According to r²SCAN+rVV10, CuNb2Te4 in No. 156 has an interband imaginary permittivity ε″ at 3 eV of 11 and an interband imaginary permittivity ε″ at 5 eV of 8.4. At the r²SCAN+U level, Sr2CrWO6 in No. 14 shows a volume per atom of 12.1 Å³/atom. According to r²SCAN+U, Li2CuNiF6 in No. 14 has an effective mass of electrons of 13.00 m_e. According to r²SCAN+rVV10, C8H7N3O3S in No. 2 has an E(VB) − E(VB−1) of 0.07 eV. At the r²SCAN+SOC level, C15H9BrMnN3O3 in No. 2 shows a valence-band spin-splitting energy of 0.00 meV, a valence-band spin-splitting coefficient α of 0.00 eV Å, a conduction-band spin splitting of 0.00 meV and a SOC-induced spin-splitting parameter α (conduction band) of 0.00 eV Å. At the r2SCAN level, La2Ni3IrSb4 in P-4m2 shows an interband imaginary permittivity ε″ at 3 eV of 11 and an interband imaginary permittivity ε″ at 5 eV of 7.8. According to r²SCAN+rVV10, NaAgMgI4 in No. 74 has an average Bader charge of Na of 0.85 e, an average Bader charge of Ag of 0.37 e, an average Bader charge of Mg of 1.68 e and an average Bader charge of I of -0.72 e. According to HSE06, CsBrF2 in No. 62 has a calculated band gap of 5.14 eV. According to r2SCAN, Pd6Ga2P in No. 189 has a real part of the relative permittivity at 633 nm of 8.9 and an imaginary permittivity ε″ at 633 nm of 26. At the r²SCAN+rVV10 level, C9H15NO in P21 shows a m*_h,b of 3.9 m_e and a hole effective mass at 10° from the normal to the bc plane of 34 m_e. At the r²SCAN+rVV10 level, GdFeO3-type BaZrS3 shows a compression modulus of 78 GPa. According to r2SCAN, BaIrPtGa2 in P4/nmm has a volume per atom of 20.6 Å³/atom.